With HSE06-D3(BJ)//r2SCAN+rVV10 with a CCSD(T) cluster correction, we obtain for the etch step (*Si)GeHCl2 → *SiH + GeCl2(g) (GeCl2 leaving) on (111) surface of silicon with every outermost atom terminated by a single hydrogen atom (A_cell = 1.15 nm²) (remark: r2SCAN+rVV10 missed its lab check on desorption) a ΔE_rxn (to separated products) of 1.04 eV and an energy required to desorb the volatile reaction product of 0.43 eV.